DFT results

- Y6PtBr10 (space group P-1): an independent-particle absorption spectrum (r²SCAN+rVV10, shifted to HSE06's gap) birefringence at 589 nm 0.581, refractive index at 589 nm 2.00, theoretical height of the onset of absorption above the band gap 0.15 eV
- SrAuN (space group Pnma): DFT-HSE06 theoretical least direct gap 1.43 eV